First-principles data

nickel sulfide (Ni$_3$S) in C2/m, under 10 GPa pressure by SOGGA => electronic density of states near the Fermi level (within about 0.2 eV) 0.868 states/eV per atom
rock-salt scandium phosphide by PBEsol => electronic density of states near the Fermi level (within about 0.2 eV) 0.132 states/eV per atom, total energy with respect to the NiAs structure type -124.6 meV/atom
YCuCoP2 in I-4m2 by PBEsol+SOC => electronic density of states near the Fermi level (within about 0.2 eV) 0.328 states/eV per atom
Sc$_3$Cu$_2$Ag$_3$ intermetallic in P-62m by LDA => electronic density of states near the Fermi level (within about 0.2 eV) 0.600 states/eV per atom
AgAu6In2 in C2/m by LDA => electronic density of states near the Fermi level (within about 0.2 eV) 0.312 states/eV per atom
scandium titanium tin nitride (Sc$_3$TiSn$_2$N$_2$) in P3m1, +1.6% (0001) biaxial strain, out-of-plane dimension fixed by PBEsol => electronic density of states near the Fermi level (within about 0.2 eV) 0.408 states/eV per atom, strain-induced change in total energy 7.801 meV/atom, average in-plane stress (tensile positive) 4.741 GPa
gold indium antimonide (Au$_4$InSb$_3$) in Cmmm, -1.5% biaxial strain parallel to (010) by LDA => electronic density of states near the Fermi level (within about 0.2 eV) 0.460 states/eV per atom
LaAgAuGa$_2$ intermetallic in P4/nmm by HSE06 => electronic density of states near the Fermi level (within about 0.2 eV) 0.470 states/eV per atom
Ni$_2$AgAl$_5$ intermetallic in P2 by r2SCAN => electronic density of states near the Fermi level (within about 0.2 eV) 0.301 states/eV per atom
PdAg intermetallic in Fd-3m by AM05 => electronic density of states near the Fermi level (within about 0.2 eV) 0.580 states/eV per atom
Hf4IrZn3 in Pmmm by OFR2 => electronic density of states near the Fermi level (within about 0.2 eV) 0.501 states/eV per atom
strontium magnesium lithium silicide (SrMgLiSi$_2$) in P4$_2$/mmc, cell parameters taken from SrMgZnSi$_2$ by LDA => electronic density of states near the Fermi level (within about 0.2 eV) 0.252 states/eV per atom
Zn$_2$Pb$_2$As$_3$P in C2 by vdW-DF-cx => electronic density of states near the Fermi level (within about 0.2 eV) 0.052 states/eV per atom
SnSi$_8$C in R3m by HSE06 => electronic density of states near the Fermi level (within about 0.2 eV) 0.089 states/eV per atom
Hf$_5$Fe$_4$Au intermetallic in P4/mmm by r2SCAN => electronic density of states near the Fermi level (within about 0.2 eV) 0.398 states/eV per atom, polycrystalline shear modulus in the Voigt-Reuss-Hill approximation 79.66 GPa, Hill-averaged Young's modulus 207.3 GPa, single-crystal elastic constant C11 318.1 GPa, single-crystal elastic constant C12 73.85 GPa, single-crystal elastic constant C13 123.6 GPa
Zr$_5$Mo$_2$ intermetallic in I4/mmm by vdW-DF-C09 => electronic density of states near the Fermi level (within about 0.2 eV) 1.179 states/eV per atom
WCoRu$_3$ intermetallic in Cm by vdW-DF => electronic density of states near the Fermi level (within about 0.2 eV) 1.011 states/eV per atom
Au2In2Sb in P-3m1, +2% biaxial strain in the (0001) plane, other dimensions held by PBEsol+D3 (remark: doubtful) => electronic density of states near the Fermi level (within about 0.2 eV) 0.407 states/eV per atom
gold copper antimonide (AuCuSb) in F-43m by optB88-vdW => electronic density of states near the Fermi level (within about 0.2 eV) 0.358 states/eV per atom, avg. Fermi velocity v$_F$ 8.997 10⁵ m/s, polycrystalline shear modulus in the Voigt-Reuss-Hill approximation 4.35 GPa, Hill-averaged Young's modulus 12.83 GPa, single-crystal elastic constant C11 83.66 GPa, single-crystal elastic constant C12 80.32 GPa
perovskite-type Mn4C in Pm-3m, +3.6% uniaxial strain along [001], other dimensions held by r2SCAN => electronic density of states near the Fermi level (within about 0.2 eV) 0.938 states/eV per atom, degree of spin polarisation around E$_F$ -26.60 %, maximum local spin moment 3.988 μ_B
Ca2Au2AsSb in P3m1, +2% biaxial strain in the (0001) plane by HSE06 => electronic density of states near the Fermi level (within about 0.2 eV) 0.036 states/eV per atom
tin nickel sulfide (SnNi$_4$S$_4$) in I-42m by r2SCAN => electronic density of states near the Fermi level (within about 0.2 eV) 0.715 states/eV per atom
Co$_3$CuAl$_4$ intermetallic in P2/m, [001] axis strained uniaxially by +2.4% by PBEsol => electronic density of states near the Fermi level (within about 0.2 eV) 0.556 states/eV per atom, strain-induced change in total energy 4.945 meV/atom, longitudinal stress in uniaxial tension (+) or compression (−) 5.713 GPa
InSc$_2$CSn in P4/mmm by r2SCAN-L => electronic density of states near the Fermi level (within about 0.2 eV) 0.384 states/eV per atom